Simulation summary

With WC, we obtain for the molybdenum tungsten nickel silicide MoWNi4Si6 (#6) (remark: doubtful: it includes the strain energy of another functional's geometry) an energy of mixing from MoNi2Si3 and WNi2Si3 in the Pmc21 structure of -0.151 meV/atom.